Ga2SSe2 (I4_1md), neutral gallium self-interstitial (Ga_i), simulation box of 50 atoms; r2SCAN meta-GGA; largest shift of a host atom 0.491 Å
HfTiS4 (P21/m), neutral S interstitial, 36-atom cell; r2SCAN+D3(BJ); largest shift of a host atom 1.062 Å
Ag2SnSe3 (Cm), neutral selenium self-interstitial (Se_i), simulation box of 36 atoms; r2SCAN meta-GGA; largest shift of a host atom 1.203 Å
ScZnGaAl (Pmmm), neutral carbon interstitial defect (C_i), simulation box of 32 atoms; r2SCAN meta-GGA; largest shift of a host atom 0.098 Å
NbCrPt6 (P4/mmm), neutral oxygen interstitial defect (O_i), simulation box of 32 atoms; r2SCAN meta-GGA; largest shift of a host atom 0.358 Å
La2CoCuC (P4/mmm), neutral cobalt self-interstitial (Co_i), simulation box of 30 atoms; DFT (PBEsol); largest shift of a host atom 0.566 Å
SrCa4S5 (C2/m), neutral Li interstitial, 30-atom cell; r2SCAN meta-GGA; largest shift of a host atom 0.257 Å
CsCl-type CaPd (Pm-3m), neutral H interstitial, 32-atom cell; r2SCAN meta-GGA; largest shift of a host atom 0.088 Å
In9Sn2Bi (P4/mmm), neutral antisite bismuth on the tin sublattice (Bi_Sn), simulation box of 24 atoms; r2SCAN meta-GGA (remark: doubtful: the cells may differ in a second way, such as a distortion that only some of them made, so their differences needn't come from the stated change); largest shift of a host atom 0.433 Å
MgZr3Pt2PdIn2 (Cm), neutral Zr interstitial, 27-atom cell; r2SCAN meta-GGA; largest shift of a host atom 1.101 Å
Ba2Pd3In (R-3m), neutral nitrogen interstitial defect (N_i), simulation box of 24 atoms; r2SCAN meta-GGA; largest shift of a host atom 0.496 Å
Sr2BeP2 (Cmc2_1), neutral beryllium self-interstitial (Be_i), simulation box of 30 atoms; r2SCAN meta-GGA; largest shift of a host atom 1.416 Å